First-principles data

revPBE predicts that Zr2Nb2WC5 in R-3m has an E_f of -0.60 eV/atom. PBE gives Sn4Se3Te in R-3m (remark: doubtful: it includes the strain energy of another functional's geometry) an E_f of -0.38 eV/atom.